Task: estimate the hybrid DFT (HSE06) result for a (110) slab of Au-Cu compound Au5Cu (P4/mmm) (4.0 Å thick layer).
Answer: density of states within about 0.2 eV of the Fermi level 0.283 states/eV per atom

Task: estimate the DFT (r2SCAN) result for the titanium tin nitride Ti3Sn2N5 (C2/m).
Answer: density of states within about 0.2 eV of the Fermi level 0.415 states/eV per atom

Task: estimate the TASK result for a (100) slab of strontium palladium nickel antimonide SrPdNiSb2 (P4/nmm) (9.0 Å thick layer).
Answer: density of states within about 0.2 eV of the Fermi level 0.441 states/eV per atom

Task: estimate the DFT (r2SCAN) result for a (101) slab of yttrium indium selenide Y8InSe4 (I4/m) (7.5 Å thick layer).
Answer: density of states within about 0.2 eV of the Fermi level 0.708 states/eV per atom

Q: What does r²SCAN+SOC give for a (001) slab of copper titanium germanide CuTiGe (I4/mmm) (13.0 Å thick layer)?
A: The density of states within about 0.2 eV of the Fermi level is 0.500 states/eV per atom.

Task: estimate the r²SCAN+SOC result for the cesium copper fluoride CsCuF3 (I4/mcm).
Answer: density of states within about 0.2 eV of the Fermi level 0.199 states/eV per atom

Task: estimate the DFT (PBEsol) result for a (100) slab of Fe2MnGeN (I4/mcm) (5.1 Å thick layer) (remark: not the ground state; doubtful).
Answer: density of states within about 0.2 eV of the Fermi level 1.045 states/eV per atom and largest spin moment on one atom 1.972 μB

Q: What does DFT (PBEsol) give for Ag3Al5 (Cm)?
A: The density of states within about 0.2 eV of the Fermi level is 0.258 states/eV per atom.

Task: estimate the r²SCAN+rVV10 result for a (110) slab of palladium nickel antimonide PdNiSb (F-43m) (10.4 Å thick layer).
Answer: density of states within about 0.2 eV of the Fermi level 0.691 states/eV per atom

Q: What does HSEsol give for a (10-10) slab of Zr-Cu-Al compound ZrCuAl (P-62m) (11.3 Å thick layer)?
A: The density of states within about 0.2 eV of the Fermi level is 0.624 states/eV per atom.

Q: What does hybrid DFT (HSE06) give for a (110)-oriented film of Ti-Mo-Al compound Ti2MoAl (with a thickness of about 14 Å)?
A: The density of states within about 0.2 eV of the Fermi level is 0.678 states/eV per atom.

Q: What does r²SCAN-L give for a (001) slab of Sr-Zn compound SrZn (Pnma) (6.2 Å thick layer) (remark: doubtful)?
A: The density of states within about 0.2 eV of the Fermi level is 0.762 states/eV per atom.